Calculated properties

formula  symmetry  system  functional  result
Ba2SrTi3O9  Pm  -  PBEsol  formation energy -3.27 eV atom⁻¹
SnNiAuAg  P3m1  2.5 GPa  AM05  mean atomic volume 16.6 Å³ per atom
HfLu₂SrO₆  R-3  -  MACE-MPA-0+D3(BJ) (machine-learned potential)  lowest optical-branch frequency at the BZ center (negative for an imaginary mode) 89.19 cm^-1
B2ClBr5  Pm  -  r2SCAN+D3(BJ)  mean atomic volume 29.9 Å³ per atom